With r2SCAN+U, we obtain for Na2CoP2O7 (sodium cobalt pyrophosphate) (space group P4_2/mnm, #136) a minimum P–O interatomic distance of 1.50 Å, a minimum Co–O interatomic distance of 1.95 Å and a minimum Na–O interatomic distance of 2.38 Å.
Calculations on Sr3Sc2O5Se (space group P4/mmm, #123) with DFT-r2SCAN yield an average Sr Bader charge of 1.57 e, an average Sc Bader charge of 2.03 e, an average O Bader charge of -1.45 e and an average Se Bader charge of -1.50 e.
With r2SCAN+rVV10, we obtain for C7H5FO3 (space group P2_1/c, #14) a me* at 5° from c of 2.4 m_0, an electron effective mass along b of 2.9 m_0 and an effective mass of conduction electrons along a direction inclined 5° to the reciprocal lattice vector a* of 5.6 m_0.
Calculations on Ba6N3ClF2 (space group P-3m1, #164) with r2SCAN+rVV10 shifted to the HSE06 gap yield a n(E ⊥ c) at 589 nm of 2.45 and an index of refraction along c at a wavelength of 589 nm of 2.38.
Calculations on Ca2Ag2Au15 (space group R-3m, #166) with DFT-r2SCAN yield a ρλ product along the least favorable axis of 19.9 ×10⁻¹⁶ Ω m².
With DFT-r2SCAN, we obtain for EuYF5 (space group C2/c, #15) a m*_DOS (electrons) of 0.56 m_0, a Nc at room temperature of 1.1e+19 cm⁻³, an energy of the next same-spin conduction band above the lowest conduction band of 0.41 eV, an opposite-spin CB edge relative to the overall CB minimum of 0.19 eV, a mdh* of 44 m_0 and a NV (300 K) of 7.3e+21 cm⁻³.
Calculations on tungsten bronze K2LaTa5O15 with DFT-r2SCAN yield a G of 106 GPa, a Young's modulus (Y) of 267 GPa, a Poisson's ratio σ of 0.26, a calculated density of 7.26 g/cc, a modulus of hydrostatic compression of 181 GPa and a universal anisotropy index A^U of 0.41.
With r2SCAN+rVV10, we obtain for SnBiSb (space group P3m1, #156) a volume of 30 A^3/atom.